With r2SCAN meta-GGA, we obtain for tetragonal ordered Mg1.5Hg0.5Pt (space group P4/mmm, #123) an average volume of magnesium atoms by Bader partitioning of 5.6 Å^3, an average volume of platinum atoms by Bader partitioning of 28.0 Å^3 and an average volume of mercury atoms by Bader partitioning of 29.9 Å^3.
With r2SCAN meta-GGA, we obtain for tetragonal MnAcBaO4 (space group I4mm, #107) a magnetic ordering (Curie) temperature of 362 K, a mean-field ordering temperature of 669 K, a Weiss temperature of 669 K and an energy width of the spin-wave spectrum of 171 meV.
With r2SCAN meta-GGA, we obtain for tetragonal ordered Hf0.5Ti1.5Pd (space group P4mm, #99) a main component V_zz of the EFG tensor at Hf of 4.98 ×10²¹ V/m², an asymmetry parameter of the electric field gradient at Hf of 0.00, a magnitude of e²qQ/h at the Hf site of 406 MHz and a position of the highest-frequency peak in the hafnium NQR spectrum of 87.0 MHz.
Calculations on C18H10N2O (space group P-1) with r²SCAN+rVV10 yield an n-type DOS effective mass of 8.0 m₀, a N_c at room temperature of 5.7e+20 cm⁻³, an energy of the next conduction band above the lowest one of 0.12 eV, a m_h* of 2.4 m₀, a m*_DOS,h of 2.9 m₀ and an effective density of states for holes at room temperature of 1.3e+20 cm⁻³.
With r²SCAN+rVV10, we obtain for monoclinic Y2LaTl3Se6 (space group C2/m, #12) an n-type DOS effective mass of 3.5 m₀, a N_c at room temperature of 1.7e+20 cm⁻³, an energy of the next conduction band above the lowest one of 0.01 eV, a m_h* of 0.31 m₀, a m*_DOS,h of 0.33 m₀ and an effective density of states for holes at room temperature of 4.7e+18 cm⁻³.
With r²SCAN + SOC, we obtain for monoclinic SbOF (space group P2_1/c, #14) a spin-splitting energy ΔE (VB) of 0.00 meV, a spin-splitting parameter α of the valence band of 0.00 eV Å, a conduction-band spin splitting of 0.00 meV and a linear spin-splitting coefficient of the conduction band of 0.00 eV Å.
Calculations on orthorhombic In5Mg6Sr3 (space group Immm, #71) with r2SCAN meta-GGA yield an ε_1 at 633 nm of -11 and an ε_2 at 633 nm of 30.
Calculations on orthorhombic Zn5AuBa6 (space group Cmmm, #65) with r2SCAN meta-GGA yield a D(E_F) with spin-orbit interaction of 0.82 per eV per atom.
Calculations on hexagonal NdPrCl6 (space group P-6, #174) with r²SCAN+rVV10 yield an effective mass of conduction electrons within the a–b plane of 1.2 m₀ and an effective mass of electrons along the crystallographic c axis of 1.3 m₀.
Calculations on monoclinic NpFeSr2O6 (space group P2_1/c, #14) with r²SCAN+U yield a m_e* at 13° from the (100) plane normal of 6.1 m₀, an electron effective mass along the b axis of 9.9 m₀ and a m_e* (13° from [001]) of 11 m₀.
Calculations on ZrMoCr4 (space group F-43m) with r2SCAN meta-GGA yield a formation energy of 0.24 eV atom⁻¹.
Calculations on trigonal IrAlInO6 (space group P-31c, #163) with r2SCAN meta-GGA yield a formation energy of -1.73 eV atom⁻¹.